Simulation summary

| crystal | space group | case | theory | theoretical minimum direct energy gap [eV] | observed |
|---|---|---|---|---|---|
| Sc3In2N5 | C2/m | - | DFT (LDA) | 1.408 | - |
| Al2CTe | - | (11-20) film, about 7 Å thick (on the ordered crystal's own axes), with S for the outermost Te | DFT-HSE06 | 1.840 | - |
| Hg4ZnTe5 | I-4m2 | (100) surface, 9.3 Å film | DFT-PBE | 0.668 | - |
| 4H-Ge | P63/mmc | (0001) surface, 13.1 Å film, hydrogen-capped | DFT-PBE | 0.312 | - |
| ordered GaP0.5As0.5 | P3m1, No. 156 | - | HSE06@PBE | 1.618 | GaP0.5As0.5 (alloy, F-43m): smallest direct gap 2.04 eV (polycrystal, 1e+17 carriers per cm³, 300 K, electroreflectance) |
| MgZn2Te3(100) surface | Imm2, No. 44 | 10.9 Å film | r2SCAN+D3(BJ) | 2.537 | - |
| dilithium hexafluorozirconate | P-31m, No. 162 | - | LAK | 7.628 | - |
| Si3GeSn2 | P3m1 | - | DFT-HSE06 | 0.275 | - |